Q: What does DFT (r2SCAN) give for ZnNbF6 (space group P312) (+2.4% biaxial strain in the (0001) plane, other dimensions held)?
A: The N(E) within ~0.2 eV of E_F is 1.694 states/eV per atom, the strain energy E_s is 4.982 meV per atom and the mean in-plane stress σ_∥ (positive = tensile) is 2.144 GPa.

Q: What does DFT (PBEsol) give for rutile MoO2 (space group P42/mnm)?
A: The N(E) within ~0.2 eV of E_F is 0.545 states/eV per atom, the DOS spin polarization near E_F is 36.39 % and the maximum atom-resolved spin moment is 1.198 Bohr magnetons.